Simulation summary

At the r²SCAN+rVV10 level, the reaction O-[C5H13O2Si]* + MoO2Cl2 → O-MoOCl2(O[C5H13O2Si])* at a full inhibitor layer of trimethoxy(propyl)silane (bound by Si(nPr)(OMe)3 + H* → SiC5H13O2* + CH4O; 2.0 per nm²) on non-crystalline TiO2 with 4.1 surface OH groups per square nanometer (surface cell area 1.46 nm²) (remark: an unconfirmed saddle; one patch of a glass that a learned potential made) shows a shorter reacting Si-O distance at the transition state of 1.85 Å, a TS Si···O distance, longer reacting contact of 2.05 Å and a reacting Mo···O separation at the transition state of 2.03 Å.
According to r²SCAN+rVV10, the reaction O-[C3H9Si]* + MoO2Cl2 → O-MoOCl2(O[C3H9Si])* at a full inhibitor layer of (diethylamino)trimethylsilane (bound by SiMe3(NEt2) + H* → SiC3H9* + C4H11N; 2.8 per nm²) on non-crystalline SiO2 with 4.1 surface OH groups per square nanometer (surface cell area 1.45 nm²) (remark: one patch of a glass that a learned potential made; the slab has a lower form) has a shorter reacting Si-O distance at the transition state of 1.95 Å, a TS Si···O distance, longer reacting contact of 2.01 Å and a reacting Mo···O separation at the transition state of 2.13 Å.
At the r²SCAN+rVV10 level, the reaction O-[C3H9Si]* + MoO2Cl2 → O-MoOCl2(O[C3H9Si])* at a full inhibitor layer of (dimethylamino)trimethylsilane (bound by SiMe3(NMe2) + H* → SiC3H9* + C2H7N; 2.7 per nm²), less one molecule per cell, on amorphous WO3 with 4.1 OH per nm² (a model of tungsten's native oxide) (1.46 nm² cell) (remark: one patch of a glass that a learned potential made) shows a shorter reacting Si-O distance at the transition state of 1.94 Å, a TS Si···O distance, longer reacting contact of 1.94 Å and a reacting Mo···O separation at the transition state of 3.20 Å.
According to r²SCAN+rVV10, the reaction N-[C3H7Cl2Si]* + MoO2Cl2 → N-MoOCl2(O[C3H7Cl2Si])* at a full inhibitor layer of trichloro(propyl)silane (bound by Si(nPr)Cl3 + H* → SiC3H7Cl2* + HCl; 2.6 per nm²), less one molecule per cell, on amorphous Si3N4 with 4.3 NH2 and 4.3 NH per nm² (1.16 nm² cell) (remark: an unconfirmed saddle; one patch of a glass that a learned potential made; the slab has a lower form) has a reacting Si···O separation at the transition state of 1.98 Å, a reacting Mo···N separation at the transition state of 2.80 Å and a reacting Si···N separation at the transition state of 1.82 Å.